- hydroxylated (-111) face of monoclinic-phase HfO2 bearing 2.3 terminal and 2.3 bridging OH groups per square nanometer, surface O atom (bonded to 3 Hf, and to Ti of the adsorbate; 1.1 Å below the adsorbate-free surface's top heavy atom) beside the adsorbed product of the step O-H* + O-Ti(OiPr)3* → (O)2Ti(OiPr)2* + iPrOH (earlier: Ti(OiPr)4 binds at O-H and loses OiPr as iPrOH), surface concentration Γ = 0.76 nm⁻²: r2SCAN on r2SCAN+rVV10 geometries (remark: the product may have lower forms) ground-state Bader charge of O -1.34 e, Bader charge of O with the core hole (hole charge included) -0.82 e